LAK + Boltzmann transport with a constant mean free path gives cubic Ru3Sn7 (Im-3m) (at the r2SCAN equilibrium geometry) (remark: not checked against measurements) a relative resistivity change in a transverse magnetic field (orbital effect, averaged over three axes, B times mean free path of 100 T nm) of 4.5 %, a relative resistivity change in a transverse magnetic field (orbital effect, averaged over three axes, B times mean free path of 1000 T nm) of 110 %, a three-axis-averaged longitudinal orbital magnetoresistance at Bλ = 100 T·nm of 2.9 % and a three-axis-averaged longitudinal orbital magnetoresistance at Bλ = 1000 T·nm of 40 %.
HSE06 + Boltzmann transport with a constant mean free path gives YTe3 (Cmcm) (r2SCAN structure, axes a < c < b) (remark: not checked against measurements; without dispersion, so weakly bound layers or chains may lie too far apart) a relative resistivity change in a transverse magnetic field (orbital effect, averaged over three axes, B times mean free path of 100 T nm) of 2.1 %, a relative resistivity change in a transverse magnetic field (orbital effect, averaged over three axes, B times mean free path of 1000 T nm) of 89 %, a three-axis-averaged longitudinal orbital magnetoresistance at Bλ = 100 T·nm of 0.54 % and a three-axis-averaged longitudinal orbital magnetoresistance at Bλ = 1000 T·nm of 14 %.
LAK + Boltzmann transport with a constant mean free path gives HfMoGe (Pnma) (r2SCAN structure, axes b < a < c) (remark: not checked against measurements) a relative resistivity change in a transverse magnetic field (orbital effect, averaged over three axes, B times mean free path of 100 T nm) of 2.8 %, a relative resistivity change in a transverse magnetic field (orbital effect, averaged over three axes, B times mean free path of 1000 T nm) of 75 %, a three-axis-averaged longitudinal orbital magnetoresistance at Bλ = 100 T·nm of 1.1 % and a three-axis-averaged longitudinal orbital magnetoresistance at Bλ = 1000 T·nm of 21 %.
HSE06 + Boltzmann transport with a constant mean free path gives tetragonal Nb3Be2 (P4/mbm) (at the r2SCAN equilibrium geometry) (remark: not checked against measurements) a relative resistivity change in a transverse magnetic field (orbital effect, averaged over three axes, B times mean free path of 100 T nm) of 1.7 %, a relative resistivity change in a transverse magnetic field (orbital effect, averaged over three axes, B times mean free path of 1000 T nm) of 39 %, a three-axis-averaged longitudinal orbital magnetoresistance at Bλ = 100 T·nm of 0.45 % and a three-axis-averaged longitudinal orbital magnetoresistance at Bλ = 1000 T·nm of 8.0 %.
PBEsol + Boltzmann transport with a constant mean free path predicts that Heusler Cu2TiIn (Fm-3m) (r2SCAN structure) (remark: not checked against measurements) has a relative resistivity change in a transverse magnetic field (orbital effect, averaged over three axes, B times mean free path of 100 T nm) of 0.18 %, a relative resistivity change in a transverse magnetic field (orbital effect, averaged over three axes, B times mean free path of 1000 T nm) of 10 %, a three-axis-averaged longitudinal orbital magnetoresistance at Bλ = 100 T·nm of 0.26 % and a three-axis-averaged longitudinal orbital magnetoresistance at Bλ = 1000 T·nm of 13 %.
HSE06 + Boltzmann transport with a constant mean free path gives orthorhombic MoCo2B4 (Immm) (relaxed using the r2SCAN functional, a the shortest axis and c the longest) (remark: not checked against measurements) a relative resistivity change in a transverse magnetic field (orbital effect, averaged over three axes, B times mean free path of 100 T nm) of 0.58 %, a relative resistivity change in a transverse magnetic field (orbital effect, averaged over three axes, B times mean free path of 1000 T nm) of 24 %, a three-axis-averaged longitudinal orbital magnetoresistance at Bλ = 100 T·nm of 0.26 % and a three-axis-averaged longitudinal orbital magnetoresistance at Bλ = 1000 T·nm of 11 %.
HSE06 + Boltzmann transport with a constant mean free path predicts that cubic Li2AuSn (F-43m) (at the r2SCAN equilibrium geometry) (remark: not checked against measurements) has a relative resistivity change in a transverse magnetic field (orbital effect, averaged over three axes, B times mean free path of 100 T nm) of 0.65 %, a relative resistivity change in a transverse magnetic field (orbital effect, averaged over three axes, B times mean free path of 1000 T nm) of 22 %, a three-axis-averaged longitudinal orbital magnetoresistance at Bλ = 100 T·nm of 0.66 % and a three-axis-averaged longitudinal orbital magnetoresistance at Bλ = 1000 T·nm of 18 %.
r2SCAN + spin-orbit coupling + Boltzmann transport with a constant mean free path predicts that A15 Mo3Al (Pm-3n) (r2SCAN structure) (remark: not checked against measurements) has a relative resistivity change in a transverse magnetic field (orbital effect, averaged over three axes, B times mean free path of 100 T nm) of 1.5 %, a relative resistivity change in a transverse magnetic field (orbital effect, averaged over three axes, B times mean free path of 1000 T nm) of 34 %, a three-axis-averaged longitudinal orbital magnetoresistance at Bλ = 100 T·nm of 0.33 % and a three-axis-averaged longitudinal orbital magnetoresistance at Bλ = 1000 T·nm of 3.2 %.
r2SCAN + spin-orbit coupling + Boltzmann transport with a constant mean free path predicts that tetragonal Cs2In3 (I4/mmm) (at the r2SCAN equilibrium geometry) (remark: not checked against measurements; its Fermi surface is small, so slight doping could change this greatly; it has a gap, or nearly one, in some functional, so may be no metal) has a relative resistivity change in a transverse magnetic field (orbital effect, averaged over three axes, B times mean free path of 100 T nm) of 8.7 %, a relative resistivity change in a transverse magnetic field (orbital effect, averaged over three axes, B times mean free path of 1000 T nm) of 390 %, a three-axis-averaged longitudinal orbital magnetoresistance at Bλ = 100 T·nm of 1.8 % and a three-axis-averaged longitudinal orbital magnetoresistance at Bλ = 1000 T·nm of 14 %.
LAK + Boltzmann transport with a constant mean free path gives tetragonal NaAlSi (P4/nmm) (at the r2SCAN equilibrium geometry) (remark: not checked against measurements) a relative resistivity change in a transverse magnetic field (orbital effect, averaged over three axes, B times mean free path of 100 T nm) of 7.3 %, a relative resistivity change in a transverse magnetic field (orbital effect, averaged over three axes, B times mean free path of 1000 T nm) of 170 %, a three-axis-averaged longitudinal orbital magnetoresistance at Bλ = 100 T·nm of 2.2 % and a three-axis-averaged longitudinal orbital magnetoresistance at Bλ = 1000 T·nm of 15 %.
r2SCAN + Boltzmann transport with a constant mean free path predicts that cubic ordered Mg0.5Cd0.5Ag (Fm-3m) (at the r2SCAN equilibrium geometry) (remark: not checked against measurements) has a relative resistivity change in a transverse magnetic field (orbital effect, averaged over three axes, B times mean free path of 100 T nm) of 0.79 %, a relative resistivity change in a transverse magnetic field (orbital effect, averaged over three axes, B times mean free path of 1000 T nm) of 23 %, a three-axis-averaged longitudinal orbital magnetoresistance at Bλ = 100 T·nm of 0.31 % and a three-axis-averaged longitudinal orbital magnetoresistance at Bλ = 1000 T·nm of 11 %.
HSE06 + Boltzmann transport with a constant mean free path predicts that hexagonal Zr5AlPb3 (P63/mcm) (at the r2SCAN equilibrium geometry) (remark: not checked against measurements) has a relative resistivity change in a transverse magnetic field (orbital effect, averaged over three axes, B times mean free path of 100 T nm) of 4.0 %, a relative resistivity change in a transverse magnetic field (orbital effect, averaged over three axes, B times mean free path of 1000 T nm) of 77 %, a three-axis-averaged longitudinal orbital magnetoresistance at Bλ = 100 T·nm of 1.6 % and a three-axis-averaged longitudinal orbital magnetoresistance at Bλ = 1000 T·nm of 24 %.
PBEsol + Boltzmann transport with a constant mean free path predicts that 1T-Ta2CS2 (at the r2SCAN equilibrium geometry) (remark: not checked against measurements; without dispersion, so weakly bound layers or chains may lie too far apart) has a relative resistivity change in a transverse magnetic field (orbital effect, averaged over three axes, B times mean free path of 100 T nm) of 1.7 %, a relative resistivity change in a transverse magnetic field (orbital effect, averaged over three axes, B times mean free path of 1000 T nm) of 58 %, a three-axis-averaged longitudinal orbital magnetoresistance at Bλ = 100 T·nm of 1.3 % and a three-axis-averaged longitudinal orbital magnetoresistance at Bλ = 1000 T·nm of 22 %.
r2SCAN + Boltzmann transport with a constant mean free path gives thiospinel CuZr2S4 (at the r2SCAN equilibrium geometry) (remark: not checked against measurements) a relative resistivity change in a transverse magnetic field (orbital effect, averaged over three axes, B times mean free path of 100 T nm) of 0.50 %, a relative resistivity change in a transverse magnetic field (orbital effect, averaged over three axes, B times mean free path of 1000 T nm) of 18 %, a three-axis-averaged longitudinal orbital magnetoresistance at Bλ = 100 T·nm of 0.048 % and a three-axis-averaged longitudinal orbital magnetoresistance at Bλ = 1000 T·nm of 1.2 %.
r2SCAN + spin-orbit coupling + Boltzmann transport with a constant mean free path gives Li2AuGa (F-43m) (r2SCAN structure) (remark: not checked against measurements) a relative resistivity change in a transverse magnetic field (orbital effect, averaged over three axes, B times mean free path of 100 T nm) of 0.34 %, a relative resistivity change in a transverse magnetic field (orbital effect, averaged over three axes, B times mean free path of 1000 T nm) of 15 %, a three-axis-averaged longitudinal orbital magnetoresistance at Bλ = 100 T·nm of 0.27 % and a three-axis-averaged longitudinal orbital magnetoresistance at Bλ = 1000 T·nm of 8.8 %.
r2SCAN + Boltzmann transport with a constant mean free path predicts that Heusler LuCu2In (Fm-3m) (r2SCAN structure) (remark: not checked against measurements) has a relative resistivity change in a transverse magnetic field (orbital effect, averaged over three axes, B times mean free path of 100 T nm) of 1.3 %, a relative resistivity change in a transverse magnetic field (orbital effect, averaged over three axes, B times mean free path of 1000 T nm) of 47 %, a three-axis-averaged longitudinal orbital magnetoresistance at Bλ = 100 T·nm of 0.81 % and a three-axis-averaged longitudinal orbital magnetoresistance at Bλ = 1000 T·nm of 14 %.